DFT results

crystal	symmetry	system	method	electronic relative permittivity ε_el provided to AMSET
Th3Sb4	I-43d	temperature: 600, bands: hse06, carriers: electrons, doping: 19	perturbation theory (r2SCAN)	26.2
orthorhombic CsCuO2	Cmcm, #63	-	perturbation theory (r2SCAN)	3.6
Au3NbTe4	P-43m	temperature: 300, bands: hse06, carriers: electrons, doping: 19	perturbation theory (r2SCAN)	9.7
tetragonal ZnBeI4	I-4, #82	temperature: 300, bands: hse06, carriers: holes, doping: 19	perturbation theory (r2SCAN)	4.2
SnSe2	P42/nmc	temperature: 300, bands: hse06, carriers: electrons, doping: 19	perturbation theory (r2SCAN)	7.7
Th3As4	I-43d	temperature: 600, bands: hse06, carriers: electrons, doping: 19	perturbation theory (r2SCAN)	19.9
monoclinic ZnBe4S5	Cm, #8	temperature: 300, bands: hse06, carriers: holes, doping: 19	perturbation theory (r2SCAN)	5.1
K2In2SnO6	C2/m	-	perturbation theory (r2SCAN)	3.3